Simulation summary

Task: estimate the phonons at Γ and the response to a field (r2SCAN+U) result for scheelite-type PbMoO4 (temperature: 900, bands: hse06, carriers: electrons, doping: 19).
Answer: static dielectric constant used in AMSET 28.4 and effective phonon energy for polar optical scattering 33 meV

Task: estimate the r2SCAN result for Li5MgAlSi (R3m, #160).
Answer: mean atomic volume 16.5 Å³/atom

Q: What does r2SCAN give for a (11-22)-oriented surface of KZnN (P6_3/mmc, #194)?
A: The surface energy per unit area is 0.31 J/m^2.

Q: What does perturbation theory (r2SCAN) give for Si2Te3 (C2, #5) (temperature: 600, bands: hse06, carriers: electrons, doping: 19)?
A: The optical dielectric constant (AMSET input) is 8.0.

Task: estimate the r2SCAN+rVV10 result for Na3Sc3Zr2O6N2 (R-3m, #166).
Answer: minimum principal-axis plasma energy ħω_p,min 0.04 eV, intermediate-to-maximum principal plasma frequency ratio 1, total solar absorptance of a smooth, flat surface 58 %, visible light transmission (VLT) at 10 nm film thickness 81 %, −Re(ε)/Im(ε) at a wavelength of 633 nm 0.00 and reflectance at 633 nm 10 %

Q: What does Meep, on r2SCAN with the gap of HSE06 give for AgCdGaTeSe2 (C222_1, #20)?
A: The WGP ER (λ = 248 nm) is 44.9 dB and the wire-grid transmission for the passed polarisation at 248 nm is 42 %.

Q: What does r2SCAN give for Mg4V6N12Te (I-43m, #217)?
A: The mean atomic volume is 15.5 Å³/atom.

Q: What does r2SCAN+rVV10 give for Zn2AuInTe4 (I-42m, #121)?
A: The total magnetic moment per atom is 0.00 μB/atom.

Task: estimate the r2SCAN result for a (011)-oriented surface of Y3Ni3InSb2 (Imm2, #44) (non-spin-polarized).
Answer: surface energy per unit area 1.29 J/m^2

Task: estimate the HSE06 result for LaZnGa2AlP4O (R3m).
Answer: formation enthalpy -1.15 eV atom⁻¹

Task: estimate the a photodiode's simulation (drift-diffusion, with HSE06's gap and AMSET on r2SCAN's bands) result for MgSi16O32 (P2/m, #10).
Answer: PD bandwidth 0.57 GHz, bandwidth-efficiency product (BEP) 0.55 GHz, saturation photocurrent density 5.9 A/cm² and QE (λ = 248 nm) 97 %

Task: estimate the r2SCAN result for a (110)-oriented surface of Y2NiRh (Fm-3m, #225) (non-spin-polarized).
Answer: surface energy per unit area 1.23 J/m^2